Q: What does PBEsol give for Li1 Na1 O6 Te1 Ti1 (space group R3, no. 146)?
A: The shear modulus (Hill average) is 34.30 GPa, the Young's modulus (Hill average) is 84.87 GPa, the elastic constant C11 is 208.8 GPa, the elastic constant C12 is 94.39 GPa, the elastic constant C13 is 12.44 GPa and the elastic constant C33 is 33.92 GPa.

Task: estimate the SevenNet-0 (machine-learned potential) result for Mg2BeBN3 (space group P63/mmc).
Answer: shear modulus (Hill average) 44.03 GPa, Young's modulus (Hill average) 117.7 GPa, elastic constant C11 178.7 GPa, elastic constant C12 97.39 GPa, elastic constant C13 66.77 GPa and elastic constant C33 271.2 GPa

Task: estimate the PET-OMAD-S (machine-learned potential) result for Mg2SrS3 (space group P-3m1).
Answer: shear modulus (Hill average) 41.54 GPa, Young's modulus (Hill average) 103.0 GPa, elastic constant C11 115.6 GPa, elastic constant C12 40.28 GPa, elastic constant C13 38.41 GPa and elastic constant C33 126.6 GPa

Task: estimate the PET-OMat-S (machine-learned potential) result for C4 Mo1 Nb1 W2 (space group Cmm2, no. 35).
Answer: shear modulus (Hill average) 221.0 GPa, Young's modulus (Hill average) 545.0 GPa, Poisson's ratio (Hill average) 0.233, longitudinal speed of sound in a polycrystal 7.392 km/s, transverse speed of sound in a polycrystal 4.362 km/s and elastic Debye temperature 650.9 K